Q: What does PBEsol give for LaNiPt3Ga6 [P-6m2] (remark: doubtful)?
A: The energy of mixing ΔE_mix (reference states: LaPt4Ga6 and LaNi4Ga6, both in space group P-6m2) is -3.335 meV/atom.